Simulation summary

[PBEsol, on the structure from r2SCANh, of the electrons alone, at long wavelengths] SrCrO4 in P21/c: index of refraction (GGA-PBEsol) = 1.892, Δn (PBEsol) = 0.082 [measured: refractive index 2.01]